At the HSEsol level, orthorhombic Al₂Sr₃Si₂ (010) (No. 71) (d_slab = 7.1 Å) (remark: doubtful: it includes the strain energy of another functional's geometry) shows a surface energy of 0.94 J/m2.
According to DFT (r2SCAN), tetragonal WFe₅Si₄ (110) (No. 123) (d_slab = 5.8 Å) (remark: doubtful: it includes the strain energy of another functional's geometry) has a surface energy of 2.50 J/m2.
At the DFT-PBEsol level, the (100) surface of TiCoGeSi (Pmn21) (5.7 Å film) shows a surface energy of 1.64 J/m2.
At the PBEsol+D3 level, tetragonal InZn₂Mg₃ (110) (No. 123) (d_slab = 6.9 Å) (remark: doubtful: it includes the strain energy of another functional's geometry) shows a surface energy of 1.12 J/m2.
According to DFT (r2SCAN), tetragonal Zn₃CuHf₄ (110) (No. 123) (d_slab = 9.1 Å) has a surface energy of 1.92 J/m2.
At the DFT-PBEsol level, tetragonal AlPt₇Ge₂ (100) (No. 139) (d_slab = 6.0 Å) shows a surface energy of 1.80 J/m2.
According to DFT (r2SCAN), monoclinic Pb₄MgS₄Se (100) (No. 12) (d_slab = 11.8 Å) has a surface energy of 0.35 J/m2.
At the hybrid DFT (HSE06) level, orthorhombic Cu₂GeSSe₂ (100) (No. 36) (d_slab = 17.3 Å) shows a surface energy of 0.13 J/m2.
At the r2SCAN+rVV10 level, orthorhombic Ga₂IrZr (010) (No. 63) (d_slab = 9.7 Å) shows a surface energy of 1.94 J/m2.
According to DFT (r2SCAN), tetragonal Cu₂ScY (110) (No. 123) (d_slab = 9.4 Å) has a surface energy of 1.22 J/m2.
At the PET-MAD-S 1.6 (machine-learned potential) level, tetragonal CuPt₂Hf (100) (No. 139) (d_slab = 4.0 Å) shows a surface energy of 2.18 J/m2.
At the MACE-MPA-0 (machine-learned potential) level, the (10-10) surface of LaCuIn (P-62m) (6.4 Å film) shows a surface energy of 0.90 J/m2.
At the DFT (r2SCAN) level, tetragonal NiMnN₂ (110) (No. 122) (d_slab = 9.0 Å) shows a surface energy of 1.48 J/m2.
At the DFT (r2SCAN) level, orthorhombic AlAu₄Pd (010) (No. 38) (d_slab = 4.0 Å) (remark: doubtful: it includes the strain energy of another functional's geometry) shows a surface energy of 1.17 J/m2.
According to DFT-PBEsol, tetragonal Ni₄Co (110) (No. 87) (d_slab = 11.6 Å) has a surface energy of 2.91 J/m2.
At the hybrid DFT (HSE06) level, beta-platinum dioxide (100) (d_slab = 6.7 Å) (remark: doubtful: it includes the strain energy of another functional's geometry) shows a surface energy of 2.16 J/m2.